{"formula": "ThTlCuSe3", "sg": "Cmcm", "xc": "GGA-PBEsol", "formation enthalpy [eV atom⁻¹]": -1.03}
{"formula": "Pb3Cu2O5", "sg": "Immm", "xc": "r²SCAN", "formation enthalpy [eV atom⁻¹]": -0.92}
{"formula": "W2TaSe4Te2", "sg": "P3m1", "xc": "r2SCAN+rVV10", "formation enthalpy [eV atom⁻¹]": -0.46}
{"formula": "ScBi3Ti2O9", "sg": "C2/m", "xc": "r²SCAN", "remark": "doubtful: it includes the strain energy of another functional's geometry", "formation enthalpy [eV atom⁻¹]": -2.30}
{"formula": "Sr2NiO2Br2", "sg": "I4/mmm", "case": "ferromagnetically ordered", "xc": "rev-vdW-DF2", "formation enthalpy [eV atom⁻¹]": -2.19}
{"formula": "Sc2Co2Zn", "sg": "Immm", "xc": "GGA-PBEsol", "formation enthalpy [eV atom⁻¹]": -0.37}
{"formula": "ReMoSe4", "sg": "Cmm2", "xc": "RPA@r2SCAN", "formation enthalpy [eV atom⁻¹]": -0.45}
{"formula": "Cd2SnGeP4", "sg": "Aem2", "xc": "GGA-PBEsol", "formation enthalpy [eV atom⁻¹]": -0.06}